First-principles data

crystal	space group	system	functional	WF [eV]
tetragonal CaLa2Cu2O6(101) surface	I4/mmm	t_film = 11.1 Å	r2SCAN	4.3